Simulation summary

AlP [Imm2], S substituting for P, under -1% of biaxial strain in the (110) plane, 1 in 16 | PBE (remark: doubtful: it includes the strain energy of another functional's geometry) | substitution energy E$_{sub}$: 0.31 eV
rhombohedral perovskite lanthanum aluminum oxide, Hf replacing La, 1 of 8 replaced | PBE (remark: doubtful: it includes the strain energy of another functional's geometry) | substitution energy E$_{sub}$: 4.24 eV
ZrTiS3Se [P3m1], I substituting for Se, 1 in 4 | PET-OMat-S+D3(BJ) (machine-learned potential) | substitution energy E$_{sub}$: -0.29 eV
MoAlB MAB phase [#63], Pb replacing Al, 1 of 10 replaced | r2SCAN (remark: doubtful: it includes the strain energy of another functional's geometry) | substitution energy E$_{sub}$: 3.62 eV
YSc$_3$AlN$_5$ [#160], S replacing N (site 1 of 5), 1 of 15 replaced | MACE-MPA-0 (machine-learned potential) | substitution energy E$_{sub}$: 0.72 eV
ordered Ga$_{0.25}$Al$_{0.75}$N [#215], O replacing N, 1 of 16 replaced | PBE (remark: doubtful: it includes the strain energy of another functional's geometry) | substitution energy E$_{sub}$: -0.47 eV
LuCoGa$_5$ [#123], Sn replacing Ga (3-fold site), 1 of 20 replaced | PET-OMat-S (machine-learned potential) | substitution energy E$_{sub}$: 0.60 eV
Cu$_2$Al$_5$ [#2], Si replacing Al (next to 8 Al and 4 Cu), 1 of 25 replaced | PET-OMat-S (machine-learned potential) | substitution energy E$_{sub}$: 0.54 eV
RuCoAl$_2$ [#225], Zn replacing Ru, 1 of 8 replaced | PET-OMat-S (machine-learned potential) | substitution energy E$_{sub}$: 1.07 eV
ordered Mg$_{0.25}$Zn$_{0.75}$O [#121], Ga replacing Zn (site 1 of 2), 1 of 12 replaced | vdW-DF (remark: doubtful: it includes the strain energy of another functional's geometry) | substitution energy E$_{sub}$: 0.49 eV
ordered In$_{0.5}$Ga$_{1.5}$O$_3$ [#146], Ge replacing Ga (site 3 of 3), 1 of 12 replaced | SevenNet-0 (machine-learned potential) | substitution energy E$_{sub}$: 1.14 eV
Ti2P [P31m], S substituting for P (site 2 of 2), 1 in 9 | PBE (remark: doubtful: it includes the strain energy of another functional's geometry) | substitution energy E$_{sub}$: 0.38 eV
NbMoS$_4$ [#8], Bi replacing S (site 1 of 4), 1 of 24 replaced | r²SCAN+D3(BJ) | substitution energy E$_{sub}$: 2.05 eV
ordered In$_{0.5}$Ga$_{0.5}$Se [#160], Hg replacing Ga, 1 of 7 replaced | PET-OMat-S+D3(BJ) (machine-learned potential) | substitution energy E$_{sub}$: 0.77 eV
ordered In$_{0.5}$Ga$_{0.5}$S$_{0.25}$Se$_{0.75}$ [#156], Pb replacing Ga (next to 1 In and 3 Se), at a (0001) biaxial strain of +1% (ordered structure's axes), site fraction 1/8 | PBE (remark: doubtful: it includes the strain energy of another functional's geometry) | substitution energy E$_{sub}$: 1.42 eV
ordered SnS$_{0.25}$Se$_{1.75}$ [#6], I replacing Se (site 4 of 7), 1 of 14 replaced | PBE+D3(BJ) (remark: doubtful) | substitution energy E$_{sub}$: -0.26 eV
ordered Ga$_{0.5}$Al$_{0.5}$N [#156], C replacing N (next to 1 Al and 3 Ga), 1 of 18 replaced | PBE (remark: doubtful: it includes the strain energy of another functional's geometry) | substitution energy E$_{sub}$: 3.79 eV
chalcopyrite copper gallium selenide [#122], Pb replacing Cu, 1-in-8 doping, with -1.6% equibiaxial strain parallel to (001) | PBE (remark: doubtful: it includes the strain energy of another functional's geometry) | substitution energy E$_{sub}$: 1.84 eV
ordered SnS$_{0.5}$Se$_{0.5}$Te [#156], Sb replacing Te (site 2 of 2), 1 of 8 replaced | r²SCAN+rVV10 (remark: doubtful: it includes the strain energy of another functional's geometry) | substitution energy E$_{sub}$: 0.80 eV
PbZnS$_2$ [#160], F replacing S (3-fold site), 1 of 14 replaced | rev-vdW-DF2 | substitution energy E$_{sub}$: -0.96 eV
Si$_5$C$_3$Ge$_2$ [#8], P replacing Si (site 5 of 5), 1 of 15 replaced | rev-vdW-DF2 (remark: doubtful: it includes the strain energy of another functional's geometry) | substitution energy E$_{sub}$: 0.31 eV
GeTiO4 [P-421m], Nb substituting for Ti, 1 in 4 | r2SCAN (remark: doubtful) | substitution energy E$_{sub}$: 1.61 eV
ordered Sn$_{0.25}$Ge$_{0.5}$Si$_{0.25}$O$_2$ [#5], Bi replacing Ge, 1 of 4 replaced | MACE-MPA-0 (machine-learned potential) | substitution energy E$_{sub}$: 2.99 eV
SrCuSb [#194], Ge replacing Sb, 1 of 8 replaced | revPBE+D3(BJ) (remark: doubtful: it includes the strain energy of another functional's geometry) | substitution energy E$_{sub}$: 0.72 eV